Calculated properties

At the r2SCAN+rVV10 level, monoclinic Li17CoO18 (space group #8) (close dopant pair) shows a calculated widest gap near the Fermi level of 0.475 eV and a calculated gap between filled and empty levels of 0.475 eV.
At the r2SCAN level, Cl substituting for O in Rb2AcOsO6 (space group Fm-3m) (16.7% Cl) shows a mean distance from the doped site to its nearest neighbour of 2.535 Å and a change in volume per atom of 11.86 %.